DFT results

MgRh2CuB in P4/mmm, on the lattice of MgRh2PtB by DFT-r2SCAN => density of states within about 0.2 eV of the Fermi energy 0.173 states/eV per atom, ħω_p (directional average) 2.314 eV, intraband plasma energy for polarisation parallel to the basal plane 2.370 eV, intraband plasma energy for polarisation parallel to the c axis 2.199 eV, ⟨ρλ⟩ (orientational average) 46.14 10⁻¹⁶ Ω m², in-plane ρλ product 48.40 10⁻¹⁶ Ω m²
Ni3Au2Bi in P-6m2 by DFT-PBEsol => density of states within about 0.2 eV of the Fermi energy 0.841 states/eV per atom, G_H 41.48 GPa, VRH-averaged elastic modulus E 113.1 GPa, C11 215.9 GPa, C12 118.5 GPa, C13 93.72 GPa
Ga3Pt2 in P-3m1 by DFT-PBEsol => density of states within about 0.2 eV of the Fermi energy 0.236 states/eV per atom
NiAs-type IrSb, +1.2% uniaxial strain along [1-100] by WC => density of states within about 0.2 eV of the Fermi energy 0.493 states/eV per atom, average Fermi velocity 7.227 10⁵ m/s
Hf3Te2 in I4/mmm by HSE06+D3(BJ) => density of states within about 0.2 eV of the Fermi energy 0.320 states/eV per atom
CoAl4 in R-3m by DFT-HSE06 => density of states within about 0.2 eV of the Fermi energy 0.236 states/eV per atom, spin polarization near E_F -1.83 %, largest local magnetic moment (spin contribution) 1.666 μ_B
Ba2CaAu in P4/mmm, on the lattice of Ba2SrAu by DFT-r2SCAN => density of states within about 0.2 eV of the Fermi energy 1.070 states/eV per atom, average Fermi velocity 3.357 10⁵ m/s, ħω_p (directional average) 3.175 eV, intraband plasma energy for polarisation parallel to the basal plane 3.222 eV, intraband plasma energy for polarisation parallel to the c axis 3.077 eV, ⟨ρλ⟩ (orientational average) 20.34 10⁻¹⁶ Ω m²
molybdenum in Im-3m by HLE17 => density of states within about 0.2 eV of the Fermi energy 0.740 states/eV per atom, average Fermi velocity 7.628 10⁵ m/s
SrScPt2Zn in I-4m2 by DFT (LDA) => density of states within about 0.2 eV of the Fermi energy 0.495 states/eV per atom
rhombohedral lanthanum ferrite in R-3c, -1.2% biaxial strain in the (0001) plane by r²SCAN+rVV10 => density of states within about 0.2 eV of the Fermi energy 0.275 states/eV per atom, spin polarization near E_F -23.20 %, largest local magnetic moment (spin contribution) 3.863 μ_B, E_strain 3.141 meV atom⁻¹, ⟨σ_∥⟩ (tension positive) -3.175 GPa [observed: unstrained LaFeO3 (Pnma): ordered moment = 4.6 μB (for Fe)]
Ti3Mo2Al in P4/mmm by DFT-r2SCAN => density of states within about 0.2 eV of the Fermi energy 0.931 states/eV per atom, ħω_p (directional average) 5.156 eV, intraband plasma energy for polarisation parallel to the basal plane 6.003 eV, intraband plasma energy for polarisation parallel to the c axis 2.771 eV, ⟨ρλ⟩ (orientational average) 8.302 10⁻¹⁶ Ω m², in-plane ρλ product 6.073 10⁻¹⁶ Ω m²
Ta2AlC in R3m, on the lattice of Ta2InC by AM05 => density of states within about 0.2 eV of the Fermi energy 0.378 states/eV per atom, average Fermi velocity 5.171 10⁵ m/s
1T-vanadium disulfide in P-3m1, +2.4% uniaxial strain along [11-20], other dimensions held by rVV10 => density of states within about 0.2 eV of the Fermi energy 0.519 states/eV per atom, average Fermi velocity 2.772 10⁵ m/s, spin polarization near E_F 5.62 %, largest local magnetic moment (spin contribution) 0.699 μ_B, E_strain 3.917 meV atom⁻¹, axial stress under uniaxial loading (tensile positive) 2.962 GPa
NbZn2Al in P4/mmm by DFT-HSE06 => density of states within about 0.2 eV of the Fermi energy 0.179 states/eV per atom, average Fermi velocity 8.611 10⁵ m/s
MgHfAu2 in Fm-3m, on the lattice of MgHfPd2 by optB88-vdW => density of states within about 0.2 eV of the Fermi energy 0.457 states/eV per atom, average Fermi velocity 6.718 10⁵ m/s
AgAl7 in Fm-3m by DFT-PBEsol => density of states within about 0.2 eV of the Fermi energy 0.307 states/eV per atom